First-principles data

- CuCdAlS3 (space group Cm), 600 K: DFT-r2SCAN cubic forces at classical thermal displacements percent of harmonic 29, four phonon percent of heat carrying phonons scattering 29, tunnelling percent of conductivity 7
- MnInCrS4 (space group Imma): DFT-r2SCAN isochoric specific heat at 298 K 0.450 J/(g K)
- CrV3Se6 (space group P-1): DFT-r2SCAN (remark: may be too low, without LO-TO splitting) highest phonon frequency 281 cm-1
- ZrVO4 (space group C2/m): r2SCAN+U rms displacement along one axis at 298 K (Zr) 0.065 Å, rms displacement along one axis at 298 K (V) 0.067 Å, rms displacement along one axis at 298 K (O) 0.092 Å
- 2H-YCuO2 (space group P63/mmc): DFT-r2SCAN rms displacement along one axis at 298 K (Y) 0.083 Å, rms displacement along one axis at 298 K (Cu) 0.114 Å, rms displacement along one axis at 298 K (O) 0.085 Å
- ScZrN2 (space group R-3m): DFT-r2SCAN resistivity rise at 300 K 0.48 % per K, resistivity at 77 K 0.74 μΩ cm, resistivity of 8nm wire along best of three axes at 300 K 26 μΩ cm, current weighted mean free path at 300 K 8.0 nm, Drude lifetime at 300 K 8.5 fs, electronic thermal conductivity by Wiedemann Franz at 300 K 54 W/(m K)
- trigonal Mg3Bi2, conduction electrons: r2SCAN+SOC (remark: The undoped crystal's own electrons and holes change the coefficient by 10 μV/K or more up to 10²⁰ per cm³ at 300 K, up to 10²⁰ at 600 K and up to 10²⁰ at 900 K, and the second set's often at heavier doping and lower temperature too. Those values hang on the overlap, and on giving electrons and holes the same relaxation time. r2SCAN can close a real gap. HSE06 gives these bands no gap) highest power factor over relaxation time (300 K) 10 ×10¹⁰ W/(m K² s), highest power factor over relaxation time (600 K) 37 ×10¹⁰ W/(m K² s), highest power factor over relaxation time (900 K) 68 ×10¹⁰ W/(m K² s)
- Na2PdC2 (space group P-3m1): DFT-r2SCAN rms displacement along one axis (C, 0 K) 6.6 pm, rms displacement along one axis (C, 300 K) 12.6 pm, rms displacement along one axis (Na, 0 K) 7.5 pm, rms displacement along one axis (Na, 300 K) 16.2 pm, rms displacement along one axis (Pd, 0 K) 4.5 pm, rms displacement along one axis (Pd, 300 K) 13.1 pm
- Ag2TeO3 (space group P21/c): DFT-r2SCAN (remark: without LO-TO splitting) top optical phonon 701 cm⁻¹
- Sr3In2Ge3O12 (space group Ia-3d), at 600 K: DFT-r2SCAN lattice thermal conductivity 3.4 W/(m K), isotopically pure lattice thermal conductivity 3.6 W/(m K), lattice thermal conductivity in 100 nm grains 2.7 W/(m K), lattice thermal diffusivity 1.2 mm²/s, isochoric heat capacity 2.86 MJ/(m³ K), heat capacity weighted anharmonic linewidth percent of frequency 3.1
- CdThMo3O12 (space group P6_3/m): DFT-r2SCAN rms displacement at 298 K (Cd, c) 0.075 Å, rms displacement at 298 K (Cd, perpendicular to c) 0.105 Å, rms displacement at 298 K (Th, c) 0.070 Å, rms displacement at 298 K (Th, perpendicular to c) 0.079 Å, rms displacement at 298 K (Mo, c) 0.084 Å, rms displacement at 298 K (Mo, perpendicular to c) 0.083 Å
- stannite Ag2ZnSnS4, hole carriers: HSE06+SOC highest power factor over relaxation time (300 K) 10 ×10¹⁰ W/(m K² s), highest power factor over relaxation time (600 K) 31 ×10¹⁰ W/(m K² s), highest power factor over relaxation time (900 K) 51 ×10¹⁰ W/(m K² s)